First-principles data

Ti2NbAl2 intermetallic (Amm2, No. 38), cell parameters taken from Ti2VAl2
functional: optB88-vdW
density of states within about 0.2 eV of the Fermi level: 0.853 states/eV per atom

tungsten(IV) sulfide (R-3m, No. 166)
functional: optB88-vdW
density of states within about 0.2 eV of the Fermi level: 0.399 states/eV per atom
mean Fermi velocity: 4.389 10⁵ m/s